First-principles data

orthorhombic BaMgS₂ [Pmmn] by MACE-MPA-0 (machine-learned potential) (remark: without LO-TO splitting) → highest phonon wavenumber at q = 0 (without LO–TO splitting) 317 cm-1
orthorhombic cesium monouranate [Cmmm] by r2SCAN50 → calculated VBM–CBM gap 7.3 eV
monoclinic Ti₂Cr₆C₄AsP₃ [Cm] by SevenNet-0 (machine-learned potential) → mean atomic volume 11 Å³/atom
orthorhombic yttrium chromite [Pnma], -0.8% [100] uniaxial strain by DFT (r2SCAN) (remark: not the ground state) → maximum first-shell bond length around yttrium 2.665 angstrom, ⟨ε⊥⟩ 0.271 %
Rh2NiCuAl4 [Amm2], at 20 GPa by hybrid DFT (HSE06) → mean atomic volume 12 Å³/atom
Zn7Sn [Fm-3m] by WC → DOS near EF (about ±0.2 eV) 0.303 states/eV per atom
MgCd3Zn2S6 [P3m1], -1% biaxial strain in the (11-20) plane by hybrid DFT (HSE06) → calculated VBM–CBM gap 2.5 eV
trigonal NiAgCu₂In₂ [P3m1] by PBEsol+DMFT → maximum long-time d-shell magnetic moment in the paramagnetic phase 0.060 Bohr magnetons, highest instantaneous on-site magnetic moment of the d electrons 0.937 Bohr magnetons, quasiparticle mass renormalisation 1.174
Cr2PdTe6 [P-31m], at 8 GPa by WC → DOS near EF (about ±0.2 eV) 0.404 states/eV per atom, spin polarization P close to the Fermi level 34.87 %, maximum local spin moment 2.329 Bohr magnetons, magnetocrystalline anisotropy energy (positive for an easy axis) -0.169 meV atom⁻¹, MAE density (easy axis if positive) -1.248 MJ/m³, μ_orb of the most magnetic element 0.001 Bohr magnetons
ZrGe2Si3N8 [Pm] by DFT (r2SCAN) → mass per unit volume 4.259 g/cm³, mean nearest-neighbour distance 1.775 angstrom, a 7.891 angstrom, unit-cell parameter b 3.039 angstrom, lattice constant c 7.914 angstrom, conventional-cell β 117.2 deg
tetragonal Co₈Ru [I4/mmm] by DFT (r2SCAN) → formation energy from the elements 0.0 eV per atom
tetragonal HfTa₂Ge₂ [P4/mbm], +2% [110] uniaxial strain by hybrid DFT (HSE06) → DOS near EF (about ±0.2 eV) 0.194 states/eV per atom
monoclinic C₁₀H₆O₆ [C2/c], 6 GPa by HSE06+D3(BJ) (remark: without LO-TO splitting) → highest phonon wavenumber at q = 0 (without LO–TO splitting) 3382 cm-1
La2PtNi3 [R-3m] by SG4 → DOS near EF (about ±0.2 eV) 0.568 states/eV per atom
Ge₂Bi₂Te₅, 2D sheet by hybrid DFT (HSE06) → electron band mass 0.10 mₑ
Pb3MoO6 [C2/m], on the lattice of Ca3MoO6 by hybrid DFT (HSE06) → mean nearest-neighbour distance 2.009 angstrom, mean first-shell distance at the Pb site 2.371 angstrom